crystal	case	theory	remark	quadrupole coupling C_Q of ¹⁷O [MHz]
a-InGaZnO$_{4}$ cooled at a rate of 270 × 10¹² K/s	O atom (bonded to 2 Ga and 1 Zn at 1.83 to 2.00 Å), melt-quench model no. 1, without defects	r²SCAN with semicore states	such values missed their lab check; a learned potential made the glass; the sign means little, as η is near 1	-5.66